Crystal & Symmetry & Case & Theory & Remark & Formation energy [eV] \\
\hline
2H-AlP & - & neutral F in an interstitial position ($\mathrm{F_{i}}$), 36-atom cell, Al-rich & r²SCAN & - & -1.90 \\
trigonal ordered CdS$_{0.5}$Se$_{0.5}$ & P3m1 & neutral Se on the S site ($\mathrm{Se_{S}}$) (site 2 of 2), 32-atom cell, from the pure elements & SevenNet-0 (machine-learned potential) & - & 0.01 \\
tungstenite (WS$_2$) & P6$_3$/mmc & neutral S on the W site ($\mathrm{S_{W}}$), 24-atom cell, W-rich & revTPSS & doubtful: it includes the strain energy of another functional's geometry & 7.14 \\
LaAs3O9 & C2221 & neutral O vacancy (site 1 of 5), 26-atom cell, from the pure elements & SevenNet-l3i5+D3(BJ) (machine-learned potential) & - & 2.71 \\